One H2 molecule in Na2Si2O5 in non-crystalline form was studied in r2SCAN on r2SCAN+rVV10 geometries (remark: not checked against measurements; a learned potential made the glass), where its solution energy at the most stable site (relative to the free gas, negative if bound, median of 5 cells) equals -0.07 eV.
One HF molecule in amorphous SiO2 of ordinary density, built by bond switching was studied in r2SCAN+rVV10 (remark: not checked against measurements; the glass is a bond-switching model), where its solution energy at the most stable site (relative to the free gas, negative if bound, median of 5 cells) equals -0.59 eV and its zero-point-corrected solution energy at the lowest-energy site (gas-phase reference, negative when bound, median over 5 cells) equals -0.52 eV.